GGA-PBEsol predicts that GdPtHgCd [F-43m] has an average DOS within approximately ±0.2 eV of the Fermi level of 0.599 states/eV per atom, an average Fermi velocity of 6.630 10⁵ m/s, a spin polarisation of the electronic states near the Fermi level of -1.66 % and a largest local spin magnetic moment μ_spin of 6.977 μB.